Calculated properties

Calculations on the reaction TiCpCl3* → TiCpCl2* + Cl* on Al-terminated γ-TiAl(110) precovered with 7.3 CH3 per nm² (1.37 nm² cell) with harmonic transition-state theory on optB88-vdW//rev-vdW-DF2 (remark: the same calculation in rev-vdW-DF2 missed its lab check on clean surfaces' barriers; the surface itself rearranges; counts from the reactant's rearranged layer; any barrier to entering the layer is left out; may be too fast, as any rise to the separated fragments isn't counted) yield a log10 of the reactive sticking coefficient at 300 °C, neglecting site blocking by the layer of -5.8.
Calculations on the reaction Sb(CH3)3(g) → Sb(CH3)2* + CH3* (dissociative adsorption; Sb(CH3)2 goes to the Ga atom and CH3 to the As atom) at two bonded surface atoms (bare Ga and bare As) on bare GaAs(111)A(2×2) slab (1.66 nm² cell) with r2SCAN+rVV10 (remark: a structure isn't fully relaxed) yield a zero-point vibrational energy (ZPVE) correction to the barrier height, measured from the adsorbed state of -0.07 eV and a ΔZPE of the transition state relative to the separated reactants of -0.03 eV.
Calculations on N2H4* decomposition to 2 NH2* on the acetylacetonate-covered Mo(321) surface (1.8 ligands/nm²) (1.67 nm² cell, acac: acetylacetonate) with harmonic transition-state theory on r2SCAN+rVV10//rev-vdW-DF2 (remark: the same calculation in rev-vdW-DF2 missed its lab check on clean surfaces' barriers; the layer has a lower arrangement that the search missed) yield a 200 °C forward rate constant, log10(k/s⁻¹) of 12.3, a 300 °C forward rate constant, log10(k/s⁻¹) of 12.5, a 400 °C forward rate constant, log10(k/s⁻¹) of 12.7 and a log₁₀(k_−1/s⁻¹), reverse step, per site with θ = 1 for each reacting adsorbate, T = 300 °C of -21.5.
Calculations on Mn substituting for Co at the coincidence interface of Si-terminated CoSi2(111) with Ta-terminated WC-type TaN(0001) (one solute atom per 0.86 nm², matched at 7:12 surface cells, rotated by 10.9°, TaN strained by -2.2% and -2.2%) with r2SCAN (remark: not checked against measurements; an idealized interface, with no sites tried inside the TaN; the conductor would break within itself first) yield a ΔEFS of a substitutional solute, bulk CoSi2 site to CoSi2 fracture surface (negative if bound) of -0.53 eV.
With r2SCAN+rVV10//rev-vdW-DF2, we obtain for the reaction HCOOH* → CHOH* + O* on Ru(0001) precovered with 2.5 acac per nm² (1.59 nm² cell, acac: acetylacetonate) (remark: not checked against measurements) a reaction energy at infinite separation of the adsorbed species of -0.79 eV.
Calculations on an In atom (bonded to 6 O; 3.61 Å from the defect) at an O vacancy holding one H (charge -1; as H on metal; the missing O was bonded to 2 In and 1 Ga; nearest metals In at 1.8 Å, In at 1.8 Å, Ga at 2.1 Å, In at 3.1 Å and Ga at 3.2 Å) in amorphous In-Ga-Zn oxide (In:Ga:Zn = 4:2:3) with r2SCAN (remark: not checked against measurements; a learned potential made the glass; it may ionize in a larger cell; metals trap two of the electrons, and in HSE06 such forms are almost never as stable as charge +1; without the cell's charged background, about 0.2 eV higher per unit of positive charge; with the core hole its sign may differ) yield an initial-state In 1s core-level shift (CLS) from the mean In binding energy in the defect-free film of 0.19 eV and an initial-state In 1s core-level shift (CLS) from the same atom's binding energy in the pristine structure of 0.00 eV.
With r2SCAN, we obtain for a Ga atom (bonded to 6 O at 1.90 to 2.03 Å) in In-Ga-O in the amorphous phase (In:Ga at. ratio 2:1) (defect-free, quenched sample 3) (remark: such values missed their lab check; a learned potential made the glass) a ⁷¹Ga C_Q of -10.5 MHz and an asymmetry ηQ of the quadrupole coupling tensor of 0.50.
With rev-vdW-DF2, we obtain for the reaction Ni(acac)2(g) + SiCl4(g) + 5 H2(g) → NiSi(s) + 2 CH2CHCHCCH2(g) + 4 HCl(g) + 4 H2O(g) (acac: acetylacetonate) (remark: this method missed its lab check, putting depositions too far uphill) an E_elec(products) − E_elec(reactants) of 5.17 eV, a Gibbs free energy change at 200 °C for gaseous reactants and products each at 1 bar of 2.43 eV, a Gibbs free energy change at 300 °C for gaseous reactants and products each at 1 bar of 1.82 eV and a Gibbs free energy change at 400 °C for gaseous reactants and products each at 1 bar of 1.22 eV.